DFT results

crystal & space group & system & theory & result & observed \\
\hline
layered lithium nickel oxide & R-3m & - & GGA-PBEsol & lattice constant a 2.858 angstrom; c-axis length 13.99 angstrom; crystal density 4.916 g/cc; average nearest-neighbour interatomic distance 1.984 angstrom; shortest center-to-vertex distance in the Ni coordination polyhedron 1.946 angstrom; longest Ni–neighbour distance in the first coordination sphere 1.946 angstrom & a = 2.877, c = 14.199 Å (α-NaFeO2 type, powder, 2.0% Ni in Li layer, XRD Rietveld refinement), density 4.8 g/cm³ \\
NaSb3O9 & P6/mmm & (0001)-plane biaxial strain: +1% & PET-OMat-S (machine-learned potential) & volume 15 Å³ per atom & - \\
Na5Cl4Br & I4/mmm & - & PET-OMat-S (machine-learned potential) & elastic tensor component C44 11.89 GPa & - \\
FeCo9 & Amm2 & 3 GPa & GGA-PBE & volume 11 Å³ per atom & - \\